Simulation summary

r²SCAN predicts that AsIn4NP2 in Pm ((100)-plane biaxial strain: -1%) has a lattice constant a of 6.650 Å, a lattice constant b of 3.989 Å, a lattice constant c of 6.967 Å, a density of 5.483 g/cm³, a mean distance to the nearest neighbour of 2.369 Å and a shortest distance from As to its first shell of neighbours of 2.603 Å.